Computed values

KGaO<sub>2</sub> (space group P6<sub>3</sub>/mmc, hexagonal); HSE06 (remark: doubtful); hole effective mass (harmonic mean over directions) 1.402 mₑ
InGaAsP (space group P-4m2, tetragonal); r2SCAN; mean atomic volume 24.2 Å3/atom
LaLuAg2Cu2Zn6 (space group Imm2); r²SCAN+D4; mean atomic volume 17.0 Å3/atom
WHfO<sub>4</sub> (space group Imm2, orthorhombic), with the lattice vectors of WTiO<sub>4</sub>; optB86b-vdW; D(E) averaged from about 0.2 eV below to about 0.2 eV above E<sub>F</sub> 0.254 states/eV per atom
PbCO2Cl (space group C2/m), +1% biaxial strain in the (010) plane; r2SCAN; ε(0) 30.7
ScGa4AlP6 (space group P3m1); r2SCAN (remark: without LO-TO splitting); top zone-centre optical mode 453 1/cm
Ca<sub>2</sub>AsPS<sub>6</sub> (space group R3, rhombohedral); HSE06+D3; wavenumber of the lowest-lying optical phonon at the Brillouin zone centre (negative if imaginary) 37.10 1/cm
Y<sub>2</sub>ScAl<sub>6</sub> (space group P6/mmm, hexagonal), with the lattice vectors of Y<sub>2</sub>ScGa<sub>6</sub>; r2SCAN (remark: doubtful); D(E) averaged from about 0.2 eV below to about 0.2 eV above E<sub>F</sub> 0.491 states/eV per atom
InGaN<sub>2</sub> (space group Cm, monoclinic); PET-OMAD-S (machine-learned potential); G<sub>Hill</sub> 70.61 GPa; E<sub>Hill</sub> 183.3 GPa; highest Γ-point phonon frequency of the simulation cell 631.7 1/cm; E<sub>mix</sub> (ref. InN and GaN, both P63mc) 50.51 meV atom⁻¹; ν (Hill average) 0.298; Vickers hardness predicted by an empirical model 10.66 GPa
PdIn (space group R-3m); PET-OMAD-S (machine-learned potential); G<sub>Hill</sub> 35.70 GPa; E<sub>Hill</sub> 97.89 GPa; elastic stiffness constant C<sub>11</sub> 149.7 GPa; elastic stiffness constant C<sub>12</sub> 114.8 GPa; elastic stiffness constant C<sub>44</sub> 57.46 GPa; ν (Hill average) 0.371
TlZnInCl<sub>6</sub> (space group P312, trigonal); TASK; hole effective mass (harmonic mean over directions) 0.931 mₑ
TaV<sub>3</sub>In<sub>2</sub>C<sub>2</sub> (space group P3m1, trigonal); PET-MAD-S 1.6 (machine-learned potential); G<sub>Hill</sub> 87.29 GPa; E<sub>Hill</sub> 216.5 GPa; elastic stiffness constant C<sub>11</sub> 247.3 GPa; elastic stiffness constant C<sub>12</sub> 82.08 GPa; elastic stiffness constant C<sub>13</sub> 86.05 GPa; elastic stiffness constant C<sub>33</sub> 245.6 GPa
ZrAuCuIn (space group F-43m, cubic); PET-MAD-S 1.6 (machine-learned potential); G<sub>Hill</sub> 31.36 GPa; E<sub>Hill</sub> 86.49 GPa; elastic stiffness constant C<sub>11</sub> 140.7 GPa; elastic stiffness constant C<sub>12</sub> 108.3 GPa; elastic stiffness constant C<sub>44</sub> 48.69 GPa; ν (Hill average) 0.379
Cu2HgPbS4 (space group I-42m), at 4 GPa; r2SCAN; volume change -5.272 %
Mg<sub>4</sub>STe<sub>3</sub> (space group Cm, monoclinic), -2% equibiaxial strain in (001); GLLB-SC; calculated lowest direct band-gap energy E<sub>dir</sub> 3.897 eV
V<sub>4</sub>NiGaC<sub>2</sub> (space group P-6m2, hexagonal); HSE06; D(E) averaged from about 0.2 eV below to about 0.2 eV above E<sub>F</sub> 0.391 states/eV per atom; G<sub>Hill</sub> 111.8 GPa; E<sub>Hill</sub> 286.8 GPa; elastic stiffness constant C<sub>11</sub> 378.7 GPa; elastic stiffness constant C<sub>12</sub> 151.2 GPa; elastic stiffness constant C<sub>13</sub> 132.7 GPa